| Compound | Symmetry | Case | Method | Remark | Result |
|---|---|---|---|---|---|
| InAl2P2Sb | I-4m2 | (100) surface, 8.2 Å film | PBEsol | - | E_vac − E_CBM 4.21 eV |
| (112̄0)-oriented Pt₃CuAl₆ surface | P3m1, #156 | d_slab = 8.4 Å | HSE03 | doubtful: it includes the strain energy of another functional's geometry | surface energy per unit area 1.46 J/m² |
| Hf₄FeGa | P4/mcc, #124 | - | r²SCAN | - | volume 19.1 A^3/atom |
| SnGe₅Se₁₂ | C2, #5 | - | WC | doubtful: it includes the strain energy of another functional's geometry | formation energy from the elements -0.19 eV atom⁻¹ |